{"formula": "AgCr2Te4", "sg": "Fd-3m", "xc": "r2SCAN+rVV10", "unscreened plasma frequency [eV]": 2.65, "rms electron group velocity at E_F [×10⁵ m/s]": 4.32, "ρ_0λ product [×10⁻¹⁶ Ω m²]": 33.3, "transport spin polarization [%]": 2}
{"formula": "V-Fe-Rh compound V₂Fe₃Rh₃", "sg": "Pmmm", "xc": "r2SCAN", "unscreened plasma frequency [eV]": 4.08, "rms electron group velocity at E_F [×10⁵ m/s]": 3.34, "ρ_0λ product [×10⁻¹⁶ Ω m²]": 11.1, "lowest plasma frequency ω_p [eV]": 3.65, "plasma frequency along the direction where it is highest [eV]": 4.61, "ρ × λ (best axis) [×10⁻¹⁶ Ω m²]": 8.74}
{"formula": "Ca₃NiC₄ (calcium nickel carbide)", "sg": "C2/m", "xc": "HSE06", "calculated electronic band gap [eV]": 0.00}
{"formula": "Y₂RhPt₃Ge₄ (yttrium rhodium platinum germanide)", "sg": "P4̄m2", "xc": "r2SCAN", "calculated E_g (with SOC) [eV]": 0.00}
{"formula": "K₂Ge(OH)₆", "sg": "R3̄", "xc": "HSE06", "calculated smallest direct gap [eV]": 6.27, "calculated E_g (with SOC) [eV]": 6.27}
{"formula": "Ca-Pt-In-Ga compound CaPtInGa", "sg": "Cmc2₁", "xc": "r2SCAN", "shortest Pt–Ga distance [Å]": 2.65, "shortest Pt–In distance [Å]": 2.73, "shortest Ca–Pt distance [Å]": 2.96}
{"formula": "Fr₂AmBr₄ (francium americium bromide)", "sg": "I4/mmm", "xc": "r2SCAN+rVV10", "μ_Am [μ_B]": 6.56}
{"formula": "NaGaH4", "sg": "Cmcm", "xc": "r2SCAN", "elastic tensor component C44 [GPa]": 10.2, "elastic tensor component C55 [GPa]": 3.1, "elastic tensor component C66 [GPa]": 8.9}